Simulation summary

DFT-r2SCAN predicts that Ru<sub>2</sub>Co<sub>2</sub>Ni intermetallic (P2/m) (biaxially strained by -1% in the (001) plane) (remark: without LO-TO splitting) has a maximum zone-center phonon frequency (no LO-TO splitting) of 281 cm^-1.
PET-OMat-S (machine-learned potential) predicts that ScInPbBr6 (P312) has an E<sub>form</sub> of -1.39 eV/atom.
DFT-PBEsol predicts that Ti<sub>3</sub>MoSi<sub>2</sub> (titanium molybdenum silicide) (P-3m1) has a bulk modulus of 174 GPa.
r²SCAN+rVV10 predicts that Heusler FeCo2Ge (Fm-3m) has a V/N of 11.5 Å³/atom.